Calculated properties

## wurtzite BeO with Mg on 50% of the cation sites, stress-free, one quasi-random Be24Mg24O48 cell
HSE06 on r2SCAN+rVV10 geometries results
remark: this method missed its lab check
calculated band gap (counting any defect levels): 6.19 eV